Calculated properties

TaSi2 (space group P6222), solute La atoms, Δμi ≤ 0 and vacancy E_f ≥ 0 as the only bounds on the rich limits, no limits from other compounds; optB86b-vdW on r2SCAN geometries (remark: the same calculation in r2SCAN missed its lab check); equilibrium activation energy of diffusion by Si vacancies, from its most stable site (Ta-rich): 1.64 eV; equilibrium activation energy of diffusion by Si vacancies, from its most stable site (Si-rich): 4.36 eV
wurtzite Ga0.67Sc0.33N(0001) film sandwiched between two Pd(111) electrodes under short-circuit boundary conditions, 8 cation monolayers, chemically ordered with zigzag rows of the minor cation, single-domain state, abrupt contacts to fcc Pd strained onto the film; LDA on r2SCAN+rVV10 geometries (remark: not checked against measurements); out-of-plane electric field in the film (negative if it opposes the polarization): -0.9 MV/cm
a-In–Ga–Zn–O with cation ratio In:Ga:Zn = 2:3:1, O atom (neighbours In at 2.06 Å (which has 4 O), In at 2.18 Å (5 O), In at 2.20 Å (6 O); 3.26 Å from the defect) at an O vacancy holding one H (charge 0; as H on metal; the missing O was bonded to 2 In and 2 Ga; nearest metals Ga at 2.0 Å, Ga at 2.0 Å, In at 2.5 Å, In at 2.5 Å and In at 3.5 Å); HSE06 on r2SCAN geometries (remark: not checked against measurements; a learned potential made the glass; this form is never the stable one in HSE06); isotropic ¹⁷O hyperfine coupling: -47.1 MHz; principal ¹⁷O hyperfine value (smallest in size): -37.6 MHz; principal ¹⁷O hyperfine value (middle in size): -37.7 MHz; principal ¹⁷O hyperfine value (largest in size): -66.1 MHz
gaseous ZnMe2(py), name: dimethyl(pyridine)zinc; binary-encounter-Bethe (BEB) theory on G0W0 levels//ωB97X-D3(BJ) (remark: not checked against measurements); electron-impact ionization rate coefficient (Maxwellian electrons, kT = 2 eV): 6.8e-16 m³/s; electron-impact ionization rate coefficient (Maxwellian electrons, kT = 3 eV): 5e-15 m³/s; electron-impact ionization rate coefficient (Maxwellian electrons, kT = 5 eV): 3.1e-14 m³/s; electron-impact ionization rate coefficient (Maxwellian electrons, kT = 10 eV): 1.5e-13 m³/s
amorphous In-Zn oxide (In:Zn = 1:2), O atom (bonded to 3 In and 1 Zn; 2.86 Å from the defect) at interstitial H (charge +1; as a hydroxyl; nearest metals Zn at 2.3 Å, Zn at 2.4 Å, Zn at 2.6 Å, Zn at 2.6 Å and Zn at 2.6 Å); r2SCAN (remark: not checked against measurements; a learned potential made the glass; without the cell's charged background, about 0.2 eV higher per unit of positive charge; with the core hole its sign may differ); initial-state O 1s binding-energy shift (relative to its element's mean in the defect-free film): -0.33 eV; initial-state O 1s binding-energy shift (relative to the same atom without the defect): 0.08 eV
WN (space group Pm-3m), V_W–O complex, O coordination: 3 W, host N off-site, includes vacancy creation, reference states: gaseous O2 for O, pure element for removed W; RPBE on rescaled r2SCAN geometries (remark: not checked against measurements); solution energy (without zero-point energy): -0.02 eV; solution energy (with zero-point energy from r2SCAN): 0.02 eV
amorphous gallium-zinc oxide (1:2 Ga:Zn), O atom (bonded to 1 Ga and 2 Zn; 2.71 Å from the defect) at an O vacancy holding one H (charge +1; as H on metal; the missing O was bonded to 1 Ga and 3 Zn; nearest metals Ga at 1.7 Å, Zn at 2.2 Å, Zn at 2.3 Å, Zn at 2.6 Å and Zn at 3.4 Å); r2SCAN (remark: not checked against measurements; a learned potential made the glass; without the cell's charged background, about 0.2 eV higher per unit of positive charge; with the core hole its sign may differ); initial-state O 1s binding-energy shift (relative to its element's mean in the defect-free film): -0.17 eV; initial-state O 1s binding-energy shift (relative to the same atom without the defect): 0.25 eV
Al(acac) adsorbed on Rh(100), acac: acetylacetonate; rev-vdW-DF2 (remark: this method missed its lab check); formation energy (against Al(s), CH4(g), H2O(g) and H2(g)): 1.40 eV